Computed values

When one impact of a neutral 25 eV H atom on Si(100)-(2×1), with one H on each dimer atom (incident along the normal, on a line that passes 1.92 Å from Si 1.2 Å below the top and 0.14 Å from Si 2.5 Å below the top, slab at 0 K, depths below the host's highest atom, negative above it) is calculated with r²SCAN molecular dynamics (remark: the pseudopotentials make the closest collision's repulsion too low; one trajectory, not a mean), the potential energy change ΔV at 5.6 fs along the trajectory is 3.75 eV, the potential energy change ΔV at 6.4 fs along the trajectory is 22.72 eV, the potential energy change ΔV at 9.3 fs along the trajectory is -0.45 eV, the potential energy change ΔV at 12.2 fs along the trajectory is 1.15 eV, the potential energy change ΔV at 15.2 fs along the trajectory is 0.86 eV and the potential energy change ΔV at 18.3 fs along the trajectory is 1.98 eV. When the recoil ejection of F from the surface of initially bare monoclinic HfO2(-111), then modified (added HF: 1.5 per nm²) (kick along the outward normal to the F atom, which has 1 F-Hf bond to the surface and lies 0.07 Å below the highest atom, 1.31 nm² cell at 0 K, one trajectory after a recoil of 8.014 eV) is calculated with r²SCAN molecular dynamics, the potential energy change ΔV at 6.14 fs along the trajectory is 1.20 eV, the potential energy change ΔV at 12.94 fs along the trajectory is 2.60 eV, the potential energy change ΔV at 19.26 fs along the trajectory is 3.44 eV, the potential energy change ΔV at 27.61 fs along the trajectory is 4.22 eV, the potential energy change ΔV at 36.56 fs along the trajectory is 4.72 eV and the potential energy change ΔV at 45.56 fs along the trajectory is 5.03 eV.